Relaxed structures from a DFT study of the aqueous cleavage of the Si-O bond of Si(OH)2F-OH by H2F3⁻; 3 further explicit waters

They can include metastable forms and fragments. Learned potentials proposed many of the starting structures.

The reactants' complex (4 F, 11 H, 6 O and 1 Si atoms, charge -1, singlet), relaxed in B3LYP-D4 in a continuum of water:
22
pbc="F F F"
O 1.295 -2.313 -0.604
Si 1.175 -1.384 0.715
O 2.008 0.004 0.662
F 1.878 -2.244 1.883
O -0.393 -1.17 1.099
F 1.155 -1.079 -2.89
F -0.625 2.871 1.098
F 0.864 2.037 -0.48
O -0.317 0.665 -2.332
O -2.191 -0.551 -0.905
O -1.072 0.761 2.757
H 1.256 -1.884 -1.502
H 1.601 0.801 0.225
H -0.634 -0.463 1.772
H 0.039 2.513 0.383
H 0.138 1.241 -1.652
H 0.442 -0.214 -2.638
H -1.076 0.225 -1.842
H -2.536 -1.351 -1.33
H -1.615 -0.874 -0.172
H -0.913 1.576 2.23
H -0.479 0.834 3.521

The products' complex (4 F, 11 H, 6 O and 1 Si atoms, charge -1, singlet), relaxed in B3LYP-D4 in a continuum of water:
22
pbc="F F F"
O -0.538 -1.104 -2.012
Si 0.986 -1.479 -1.411
O 1.661 -0.681 -0.111
F 1.715 -0.353 -2.466
O -1.337 0.112 1.95
F 0.258 -2.643 -0.406
F 0.672 -1.066 2.403
F 1.849 -2.677 -2.139
O -0.618 2.551 1.093
O 1.819 2.026 0.008
O -2.548 -1.021 -0.167
H -0.539 -0.393 -2.67
H 1.36 -0.97 0.777
H -1.09 1.034 1.657
H -1.802 -0.304 1.17
H -0.238 -0.542 2.206
H -0.489 3.189 1.811
H 1.802 1.04 -0.093
H 0.282 2.42 0.693
H 1.919 2.371 -0.892
H -1.865 -1.05 -0.883
H -3.258 -0.461 -0.516

An intermediate (4 F, 11 H, 6 O and 1 Si atoms, charge -1, singlet), relaxed in B3LYP-D4 in a continuum of water:
22
pbc="F F F"
O 1.336 -1.71 -0.086
Si 1.225 -0.807 -1.509
O 2.604 -0.401 -2.364
F 1.37 0.607 -0.595
O -0.293 -0.281 -2.033
F -2.428 -0.706 1.27
F 0.662 1.271 2.742
F 1.04 -2.267 -2.432
O 0.05 -0.937 2.131
O -0.625 2.811 0.926
O -1.97 0.913 -0.368
H 1.263 -2.666 -0.222
H 2.841 -1.051 -3.041
H -1.329 0.498 -1.018
H -1.208 3.431 1.389
H 0.556 -1.222 1.319
H -0.902 -0.906 1.85
H 0.398 0.272 2.462
H -0.149 2.321 1.635
H -0.747 -0.907 -2.615
H -2.222 0.081 0.469
H -1.474 1.655 0.091

An intermediate (4 F, 11 H, 6 O and 1 Si atoms, charge -1, singlet), relaxed in B3LYP-D4 in a continuum of water:
22
pbc="F F F"
O 1.015 1.354 0.437
Si -0.303 1.712 -0.476
O -0.385 1.282 -2.089
F 0.269 3.26 -0.829
O -1.135 0.064 -0.137
F 1.641 -1.039 1.474
F -1.611 2.353 0.275
F 0.271 -1.422 3.275
O 0.304 -2.053 -0.622
O 1.112 -0.913 -2.99
O -1.988 -0.353 2.303
H 1.147 0.454 0.813
H -2.186 0.473 2.771
H -0.628 -0.784 -0.376
H 2.035 -0.62 -3.038
H 0.931 -1.253 2.436
H 0.936 -1.825 0.097
H 0.736 -1.773 -1.464
H 0.604 -0.11 -2.733
H -0.084 1.986 -2.684
H -1.485 -0.064 0.802
H -1.196 -0.727 2.756
